Calculated properties

Within PBEsol on r²SCAN+rVV10 geometries, a short-circuited Ru(0001)/Hf₀.₅Zr₀.₅O₂(111)/Ru(0001) capacitor with a polar Pca2_1 film (6-cation-plane ordered-alloy film, hcp Ru electrodes strained to the film's in-plane lattice, abrupt monodomain model, P referenced to cubic fluorite, top electrode's interfacial plane replaced by Ta, polarization directed away from the top interface) (remark: not checked against measurements; an electrode reconstructed) is found to have a shift of the top interface's electron barrier from the unmodified interface's of -0.51 eV. Ta_6/ML-MoTe₂ (ML = monolayer) (best structure from the search, no reaction with the substrate) was studied in r²SCAN+rVV10 (remark: this method missed its lab check; the program warned about an electronic state), where its energy per atom relative to the bulk metal equals 2.84 eV, its binding energy per atom against free atoms (positive if bound) equals 5.46 eV and its energy to split into adsorbed clusters of 4 and 2 atoms equals 6.03 eV. Ge interstitial in a-Si₂N₂O (net charge 0, mean of per-cell minimum-energy sites) was studied in DD-PBE0 on r²SCAN geometries (remark: not checked against measurements; a learned potential made the glass; the guest binds to a flaw of the glass in some cells), where its solution energy (against a free Ge atom) equals -2.11 eV. the reaction Al(CH3CH(CH2)CH3)3* → Al(CH3CH(CH2)CH3)2* + CH3CH(CH2)CH3* on Al-terminated RuAl(100) precovered with 13.6 O per nm² (1.61 nm² cell) was studied in rev-vdW-DF2 (remark: this method missed its lab check on clean surfaces' barriers; the layer has a lower arrangement that the search missed; the saddle has no imaginary mode on a rigid slab; the surface itself rearranges; the layer rearranges into a lower form than its reference; the search may have missed a lower arrangement of the layer; may include a further rebuilding of the surface; the clean surface was searched harder than the layer; it binds differently on the clean surface), where its energy of the transition state less that on the clean surface, both relative to the gas equals -1.46 eV. Within HSE06 on r²SCAN+rVV10 geometries, the P21/c monoclinic phase of ZrO₂ with Sc dopants at 12.5% of cation sites and charge-neutralizing O vacancies at 3.12% of sites (εxx = εyy = +2% referred to the polar phase's (001) plane, this phase's own lowest-energy orientation, one SQS realization, Zr₂₈Sc₄O₆₂) (remark: not checked against measurements; the polar phase is strongly distorted) is found to have a highest filled level relative to the polar Pca21 film's (aligned at the anions) of 0.12 eV and a lowest empty level relative to the polar Pca21 film's (aligned at the anions) of -0.10 eV. Si on C's site next to interstitial O in 4H-SiC (space group P63mc) (4H polytype, charge -1, spin 1/2, on the hexagonal site of C, about Cs symmetry, nucleus: O with 4 Si at 1.82 to 1.90 Å, part of the defect, 1.82 Å from the atom with the most spin) was studied in DD-PBE0 on HSE06 geometries (remark: this charge is never the stable one), where its isotropic ¹⁷O hyperfine coupling a equals -79.3 MHz, its axial ¹⁷O hyperfine coupling b (A∥ = a + 2b) equals -24.0 MHz, its quadrupole coupling eQVzz/h of ¹⁷O equals -4.97 MHz and its net spin on the atom (in its Voronoi cell) equals 0.136 electrons. An O atom (bonded to 3 In and 1 Zn; 3.07 Å from the defect) at an O vacancy (charge +2; the missing O was bonded to 2 In and 1 Zn; nearest metals In at 2.2 Å, In at 2.3 Å, Zn at 2.5 Å, Zn at 2.9 Å and Ga at 3.5 Å) in amorphous In-Ga-Zn oxide (In:Ga:Zn = 2:1:2) was studied in DFT-r2SCAN (remark: not checked against measurements; a learned potential made the glass; without the cell's charged background, about 0.2 eV higher per unit of positive charge; with the core hole its sign may differ), where its initial-state O 1s binding-energy shift (relative to its element's mean in the defect-free film) equals 0.58 eV and its initial-state O 1s binding-energy shift (relative to the same atom without the defect) equals 0.54 eV. The recoil ejection of GeBr from the surface of Br/Ge(100) at a coverage of 6.3 nm⁻² (substrate initially bare with p(2×2) buckled dimers) (7.012 eV center-of-mass recoil of GeBr along the outward normal, with its Ge atom 2.18 Å below the highest atom and 3 Ge-Ge bonds to the substrate, cell area 1.28 nm², T = 0 K, one trajectory) was studied in r²SCAN molecular dynamics, where its gain in potential energy (at 17.18 fs) equals 0.71 eV, its gain in potential energy (at 39.28 fs) equals 2.25 eV, its gain in potential energy (at 60.11 fs) equals 3.16 eV, its gain in potential energy (at 88.26 fs) equals 3.75 eV, its gain in potential energy (at 118.31 fs) equals 4.18 eV and its gain in potential energy (at 154.31 fs) equals 4.44 eV. gaseous Nb(OMe)3 (name: trimethoxoniobium) was studied in CCSD(T)//ωB97X-D3(BJ) (remark: not checked against measurements), where its vertical ionization energy equals 5.82 eV and its adiabatic ionization energy equals 5.73 eV. an extra Zn atom in amorphous MoN (relaxed from the largest voids, mean over sites) was studied in DFT-r2SCAN (remark: not checked against measurements; a learned potential made the glass), where its solution energy (against bulk Zn) equals 0.87 eV. Al on Hf's site next to Zr on Hf's site in monoclinic HfO2 (space group P21/c) (charge 0, spin 1/2, about C1 symmetry, nucleus: Al with 6 O at 1.85 to 2.12 Å, part of the defect, 2.12 Å from the atom with the most spin) was studied in DFT-HSE06 (remark: a lower, rearranged state exists; the isotropic part lacks core polarization), where its isotropic ²⁷Al hyperfine coupling a equals -14.4 MHz and its axial ²⁷Al hyperfine coupling b (A∥ = a + 2b) equals 0.84 MHz. Within DFT-HSE06, a missing oxygen atom with 2 added hydrogen atoms near the GaN(11̄00)/SiO₂ interface (z = 0.7 Å into amorphous SiO₂, with z = 0 at interface 1) (remark: one site in one model; includes a wider rearrangement of the stack; not checked against measurements) is found to have a binding energy (positive if bound) relative to 2 separate atoms of interstitial H 4.6 Å into the amorphous SiO2 (Fermi level at the VBM of GaN) of -1.45 eV and a binding energy (positive if bound) relative to 2 separate atoms of interstitial H 4.6 Å into the amorphous SiO2 (Fermi level at mid-gap of GaN) of 0.07 eV. Within DFT-HSE06, a nearest-neighbor Ca_Y–v_O pair in C-type yttrium oxide (charge 0, spin 1/2, on the Y site with 6 O at a mean 2.28 Å, about C1 symmetry, nucleus: O with 4 Y at 2.23 to 2.30 Å, 2.23 Å from the atom with the most spin) is found to have a net p spin on the atom (in its PAW sphere) of 0.008 electrons. Within RPBE//rev-vdW-DF2, the reaction Ru(chd)(CO)3* + O* → Ru(chd)(CO)2* + CO2* on Ru(10-15) precovered with 5.9 O per nm² (1.69 nm² cell, chd: 1,3-cyclohexadiene) (remark: the barrier may be far too high, as the path may not begin at the reactant's lowest pose; the layer rearranges into a higher form than its reference, and a lower one may exist; the search may have missed a lower arrangement of the layer; the clean surface was searched harder than the layer; it binds differently on the clean surface; the clean surface's cell may differ in width; the clean surface's value is doubtful) is found to have an energy of the transition state less that on the clean surface, both relative to the gas of 2.98 eV. a short-circuited Mo(110)/Hf₀.₅Zr₀.₅O₂(001)/Mo(110) capacitor with a polar Pca2_1 film (8 cation planes thick, ordered alloy, bcc Mo strained to fit the film, abrupt single-domain model, polarization counted from cubic fluorite, with Nb in place of all the outermost cations and 1/2 O added for each outermost cation at its top interface, polarized toward the top interface) was studied in r²SCAN+rVV10 (remark: not checked against measurements), where its shift of the top interface's electron barrier from the stoichiometric interface's equals 0.26 eV. A nearest-neighbor C_Al–La_Al pair in α-alumina (space group R3̄c) (charge 0, C1 symmetry, local vibrational mode: the 3rd highest of 3, mainly a stretch of O-C) was studied in DFT-r2SCAN, where its share of the mode's kinetic energy (on an O 1.44 Å from the defect's C) equals 0.35, its share of the mode's kinetic energy (on the defect's C) equals 0.24, its share of the mode's kinetic energy (on an O 1.33 Å from the defect's C) equals 0.17, its share of the mode's kinetic energy (on an O 1.34 Å from the defect's C) equals 0.07 and its angle of the motion from the c axis (for the defect's C) equals 29 degrees.